| crystal | space group | system | theory | calculated smallest direct gap [eV] |
|---|---|---|---|---|
| ordered W0.5Mo0.5Se0.5Te1.5 | P3m1 | biaxial ε_∥ = -2.25%, (0001) plane | HSE06@PBE | 1.493 |
| Ti3Si3N8 | Pm | - | revTPSS | 2.087 |